[HSE06 hybrid DFT] monoclinic gallium oxide, lithium–nitrogen complex (LiGa–NO), charge 0, spin 1/2, on the O site with 3 Ga at a mean 1.91 Å and the Ga site with 6 O at a mean 2.00 Å, about C1 symmetry, nucleus: Li with 5 O at 1.94 to 2.22 Å, part of the defect, 2.98 Å from the atom with the most spin: principal ⁷Li hyperfine value (smallest in size) = -1.20 MHz, principal ⁷Li hyperfine value (middle in size) = -1.26 MHz, principal ⁷Li hyperfine value (largest in size) = 2.06 MHz